Computed values

Task: estimate the HISS result for the (10-10) Cu4Ti3Si2 surface (#189) (film thickness 15.7 Å).
Answer: E_vac − E_F 3.56 eV

Q: What does DFT-PBEsol give for the (100) Fe2Ce2O3S2 surface (#139) (film thickness 5.8 Å)?
A: The E_vac − E_F is 3.32 eV.

Task: estimate the DFT-PBEsol result for the (11-20) Ga2Fe3 surface (#166) (film thickness 8.1 Å).
Answer: E_vac − E_F 4.75 eV

Task: estimate the DFT-PBEsol result for the (110) surface of HfTiCu (P4/nmm) (10.8 Å film).
Answer: E_vac − E_F 3.99 eV

Q: What does DFT (r2SCAN) give for the (101) Ir3Ge surface (#140) (film thickness 6.6 Å)?
A: The E_vac − E_F is 4.94 eV.

Q: What does r²SCAN+rVV10 give for the (010) face of dinickel silicide (Ni2Si) (#59) (film thickness 5.6 Å)?
A: The E_vac − E_F is 5.06 eV.
In experiments on Ni2Si (Pnma), the work function is 4.94 eV.

Task: estimate the DFT (r2SCAN) result for the (101) surface of Mg2NbPd3 (P4/mmm) (11.3 Å film).
Answer: E_vac − E_F 3.96 eV

Task: estimate the DFT (r2SCAN) result for the (100) Pt3Rh surface (#139) (film thickness 3.9 Å).
Answer: E_vac − E_F 5.67 eV